Simulation summary

1. γ-TiCu (P4/nmm): r2SCAN, quasi-harmonic to first order αV/3 at room temperature (r2SCAN) 10.1 ×10⁻⁶ K⁻¹, linear thermal expansivity α averaged from 300 K to 1000 K using the r2SCAN meta-GGA 10.8 ×10⁻⁶ K⁻¹, r2SCAN Grüneisen parameter γ at room temperature 1.56, (∂P/∂T)_V at room temperature (r2SCAN) 4.30 MPa/K